Calculated properties

Task: estimate the r2SCAN, harmonic result for NiPd2Te2 (Ibam).
Answer: top of the phonon spectrum by r2SCAN 261 cm⁻¹, lowest phonon among the waves that double the cell (negative if imaginary) by r2SCAN 39 cm⁻¹, ratio of the lowest phonon gap's upper edge to its lower (1 if there is no gap) by r2SCAN 1, root-mean-square displacement of Te along one axis at 0 K by r2SCAN 0.0369 Å, mean frequency of Te's vibrations by r2SCAN 122 cm⁻¹ and mean force constant of Te by r2SCAN 131 N/m

Task: estimate the hybrid DFT (HSE06) result for CuPS (Pnma).
Answer: calculated band gap 0.50 eV

Q: What does isotropic Eliashberg theory in r2SCAN give for CrB-type ScSi?
A: The superconducting temperature by isotropic Eliashberg theory is 0.0 K.

Q: What does isotropic Eliashberg theory in r2SCAN give for Nb4AlC2 (Cmcm)?
A: The superconducting temperature by isotropic Eliashberg theory is 1.0 K.